Computed values

HSE06@PBE predicts that HfZrO2Se2 (Pmm2) (at 4 GPa) has a computed minimum vertical band gap of 1.833 eV. mTASK gives monoclinic Bi2 Ge2 Se7 (#12) a computed minimum vertical band gap of 0.665 eV. HSE06 hybrid DFT gives Cd3HgS4 (R3m) (+3% biaxial strain in the (11-20) plane) a computed minimum vertical band gap of 1.253 eV and a median optical transition energy of 6.192 eV. PBE0 predicts that triclinic C4H6N2O4 (#2) (2 GPa) has a computed minimum vertical band gap of 5.502 eV. B3LYP gives HfZr2S3Se3 (R3) a computed minimum vertical band gap of 2.439 eV and a median optical transition energy of 5.359 eV. HSE06 hybrid DFT gives rhombohedral Cd1 Se1 Te1 Zn1 (#160) (in the unit cell of MgZnSeTe) a computed minimum vertical band gap of 0.872 eV. LMBJ predicts that RbTaI6 (R-3m) has a computed minimum vertical band gap of 1.788 eV. TM gives In2B2Al3P7 (R3m) (on the lattice of In2B2Al3As7) a computed minimum vertical band gap of 0.154 eV. GW (G₀W₀@r2SCAN) predicts that rhombohedral Hg1 Mg4 Se2 Te3 (#160) has a computed minimum vertical band gap of 1.827 eV. r2SCAN0 predicts that FrK2AgAu2As2 (C2/m) has a computed minimum vertical band gap of 2.164 eV and a median optical transition energy of 4.809 eV. HSE06@PBE gives monoclinic Al1 Ga2 P3 (#8) (4 GPa) a computed minimum vertical band gap of 2.403 eV. In experiments on In2O3 (cubic bixbyite, Ia-3), the optical gap is 3.75 eV. PBE0 predicts that Rh2O3(II)-type indium oxide has a computed minimum vertical band gap of 3.179 eV. HSEsol gives monoclinic Lu1 Nb1 O6 Sr2 (#12) a computed minimum vertical band gap of 4.777 eV. HLE17 gives orthorhombic Cd1 Mg2 O4 Pb1 (#25) a computed minimum vertical band gap of 2.580 eV. HSE06+D3(BJ) gives monoclinic S2 Se2 Ti1 Zr1 (#12) (in the unit cell of HfZrS2Se2) a computed minimum vertical band gap of 0.893 eV. HSE06 hybrid DFT predicts that rhombohedral Cu1 F6 V1 (#148) (remark: doubtful) has a computed minimum vertical band gap of 0.964 eV.